compound	symmetry	functional	remark	result
YCuSi2	Cmcm	isotropic Eliashberg theory in r2SCAN	-	superconducting critical temperature T_c (isotropic Migdal–Eliashberg, r2SCAN, with any spin–orbit coupling correction) 0.0 K
Pr2Ga	Pnma	r2SCAN+rVV10	4f moments left out	net spin moment 0.00 μB per atom
La2CoSb4	P-4m2	r2SCAN	-	principal plasma energy ratio ħω_p,mid/ħω_p,max 0.84; solar absorptance α_s (flat surface) 44 %; daylight transmittance at a film thickness of 200 nm 0.00 %; quasi-static Q_LSPR (−ε_1/ε_2) at 555 nm 0.00; spectral reflectance at 555 nm 45 %; polarization-dependent reflectance difference (555 nm) 9 points
Rb2KAlF6	Fm-3m	r2SCAN	-	volume 16.2 Å³/atom